- GeO4Si (P1, #1): LDA (remark: doubtful: it includes the strain energy of another functional's geometry) energy of mixing from SiO2 and GeO2 in the C2/c structure 15.28 meV/atom